DFT results

According to r²SCAN, monoclinic Y4Ru4Ga (C2/m) has a volume per atom of 21.3 Å³ per atom.
At the PBEsol level, orthorhombic ordered Ta0.5Nb0.5O2 (Pmn2_1) shows a volume per atom of 11.7 Å³ per atom.